DFT results

We ran r²SCAN on the Ba8CrRh7F40 (-211) surface (space group P-1) and found that its surface energy is 0.49 J/m². We ran r²SCAN on the ScHf2Sb (001) surface (space group I-4) and found that its surface energy is 1.48 J/m². When the Hf3Si (210) surface (space group P42/n) is calculated with r2SCAN+rVV10, the surface energy is 2.40 J/m². We ran r²SCAN on the Ir8SbAs23 (001) surface (space group Pm) (remark: may be polar) and found that its surface energy is 1.25 J/m². When the Zr5NiSn3 (0001) surface (space group P63/mcm) (NM calculation) is calculated with r²SCAN, the surface energy is 1.53 J/m². When the (113) surface of ScFeGa5 (space group P4/mmm) is calculated with r²SCAN, the surface energy is 1.25 J/m². When the Na2SrMnV2O8 (10-1) surface (space group P21/c) is calculated with r2SCAN+U, the surface energy is 0.77 J/m². When the BaCu2O2 (001) surface (space group I41/amd) is calculated with r²SCAN, the surface energy is 0.77 J/m². We ran r²SCAN on the (20-1) surface of Co2Sn13 (space group P-1) (no spin) and found that its surface energy is 0.56 J/m². When the pseudobrookite-type magnesium dititanate (011) surface is calculated with r²SCAN, the surface energy is 1.05 J/m². When the Pr2Ir3Al (10-11) surface (space group P63/mmc) is calculated with GGA-PBEsol, the surface energy is 1.68 J/m². When the (110) surface of Hg8Zn3ReTe12 (space group P1) is calculated with r2SCAN+rVV10, the surface energy is 0.31 J/m². We ran r²SCAN on the (010) surface of Tm3Mg2Al (space group Cmmm) and found that its surface energy is 1.07 J/m². When the Hf2TiN3 (01-13) surface (space group P-3m1) is calculated with r²SCAN, the surface energy is 1.86 J/m². We ran r²SCAN on the chalcopyrite lithium indium ditelluride (110) surface (space group I-42d) and found that its surface energy is 0.34 J/m². We ran r²SCAN on the Ta2Mn3Ir (11-23) surface (space group R-3m) and found that its surface energy is 2.47 J/m². We ran r²SCAN on the LiAl12 (211) surface (space group I4/mmm) and found that its surface energy is 0.85 J/m². We ran r²SCAN on the Rh3B (001) surface (space group Cmcm) and found that its surface energy is 2.22 J/m². We ran r²SCAN on the (221) surface of V20Si4C7As (space group Cmm2) and found that its surface energy is 2.67 J/m². We ran r²SCAN on the HfNbO4 (20-1) surface (space group C2/m) and found that its surface energy is 1.06 J/m². When the NaSn2Se3 (10-1) surface (space group C2/m) is calculated with r2SCAN+rVV10, the surface energy is 0.31 J/m². We ran r2SCAN+rVV10 on the Ni2Sn (10-10) surface (space group P63/mmc) (NM calculation) (remark: perhaps lowered by a distortion) and found that its surface energy is 1.60 J/m². We ran r2SCAN+rVV10 on the arsenic monoselenide (041) surface (space group P21/c) and found that its surface energy is 0.19 J/m². We ran r²SCAN on the Ti2Ga (21-30) surface (space group P63/mmc) and found that its surface energy is 2.10 J/m². When the Mn2FeSi (331) surface (space group F-43m) is calculated with GGA-PBEsol, the surface energy is 3.14 J/m². When the (131) surface of Zr3GeO (space group Cmcm) is calculated with r²SCAN, the surface energy is 1.68 J/m². When the (111) surface of HfZrCoAs (space group P21/m) is calculated with r²SCAN, the surface energy is 1.58 J/m². We ran r²SCAN on the Cd2OTe (103) surface (space group I-42d) and found that its surface energy is 0.45 J/m². When the Bi5S7 (10-1) surface (space group C2/m) is calculated with r2SCAN+rVV10 (remark: perhaps lowered by a distortion), the surface energy is 0.40 J/m². We ran r2SCAN+rVV10 on the Rb3Bi2I6Br3 (0001) surface (space group P-3m1) and found that its surface energy is 0.09 J/m². When the Sc2Pd5Ge3 (100) surface (space group Cmc21) is calculated with r²SCAN, the surface energy is 1.35 J/m². When the TiSn4O10 (-112) surface (space group P-1) is calculated with r²SCAN, the surface energy is 1.23 J/m².